DFT results

AuSiY in P6<sub>3</sub>mc by PBEsol -> magnetic moment 0.00 μB per atom
Cl<sub>4</sub>Sn in P2<sub>1</sub>/c by r2SCAN+rVV10 -> magnetic moment 0.00 μB per atom
O<sub>7</sub>S<sub>2</sub>Ti in P3 by r2SCAN -> magnetic moment 0.00 μB per atom
I<sub>2</sub>La in C2/m by r2SCAN+rVV10 -> magnetic moment 0.00 μB per atom
CsTe<sub>3</sub>Y<sub>2</sub> in P-6m2 by PBE -> magnetic moment 0.00 μB per atom
Br<sub>2</sub>ClCu<sub>3</sub> in C2/m by r2SCAN+rVV10 -> magnetic moment 0.00 μB per atom
BiTe<sub>3</sub> in C2 by r2SCAN+rVV10 -> magnetic moment 0.00 μB per atom
AlFe<sub>5</sub>Si<sub>4</sub> in P2<sub>1</sub>2<sub>1</sub>2<sub>1</sub> by r2SCAN -> magnetic moment 0.64 μB per atom
CrMoO<sub>11</sub>P<sub>2</sub> in P2<sub>1</sub>/m by r2SCAN+rVV10 -> magnetic moment 0.00 μB per atom
Ga<sub>3</sub>Rh<sub>2</sub> in P-3m1 by PBE -> magnetic moment 0.00 μB per atom
EuIn<sub>2</sub>Ni in Cmcm by r2SCAN -> magnetic moment 1.77 μB per atom
LiMgF3 in R3c by r2SCAN -> magnetic moment 0.00 μB per atom